Y2NbVSe8 in I-4; HSE06 (remark: doubtful: it includes the strain energy of another functional's geometry); energy of mixing from YVSe4 and YNbSe4 in the I41/a structure: 2.132 meV/atom